DFT results

Task: estimate the r²SCAN result for one H sitting in an O vacancy of amorphous In-Sn oxide having In:Sn = 9:1 (mean value over the sites) (remark: a learned potential made the glass; not checked against measurements; leaves out levels buried in the valence band, so may be too shallow; some of its traps are shallow in r2SCAN, and may ionise in a larger cell).
Answer: occupied Kohn–Sham defect level relative to the CBM, q = -1 0.06 eV

Task: estimate the HSE06 result for O-site vacancy in amorphous quaternary In–W–Zn–O, In:W:Zn = 3:1:2 (mean across 3 O positions with 2-fold coordination by In) (remark: a learned potential made the glass; probably too shallow; leaves out levels buried in the valence band; some of its traps are shallow in r2SCAN, and may ionise in a larger cell).
Answer: occupied Kohn–Sham defect level relative to the CBM, q = 0 -1.44 eV

Task: estimate the HSE06 result for an O vacancy in amorphous In-La oxide (In:La = 5:1) (mean over sites) (remark: a learned potential made the glass; probably too shallow; leaves out levels buried in the valence band, so may be too shallow; some of its traps are shallow in r2SCAN, and may ionise in a larger cell).
Answer: occupied Kohn–Sham defect level relative to the CBM, q = 0 -1.02 eV

Task: estimate the HISS result for amorphous indium scandium oxide (In:Sc = 5:1 in atomic ratio) with interstitial hydrogen (mean value over the sites) (remark: a learned potential made the glass; not checked against measurements; leaves out levels buried in the valence band, so may be too shallow; some of its traps are shallow in r2SCAN, and may ionise in a larger cell).
Answer: E_KS − E_CBM of the filled defect level, charge -1, hydroxyl plus two trapped electrons -1.31 eV